Simulation summary

## beta-Si3N4 (0001) (clean surface), N atom (bonded to 2 C and Hf) of intact adsorbed HfCp(NMe2)3, areal coverage of 0.67 per square nanometer
r2SCAN ΔSCF on r2SCAN+rVV10 geometries results
remark: its lab check passed, but had no case like this; the surface is metastable, as it has a lower form; partly dissociated, with a bond stretched by over 18%; at best metastable, as a reacted form is lower
N 1s binding energy (referenced to the vacuum level of the adsorbate-free surface, calibrated to one measured line): 403.22 eV
N 1s binding energy shift relative to the substrate peak: 0.59 eV
initial-state part of BE(N 1s) − BE(substrate N 1s): 0.46 eV
final-state (screening) contribution to the N 1s binding energy shift from the substrate line: 0.13 eV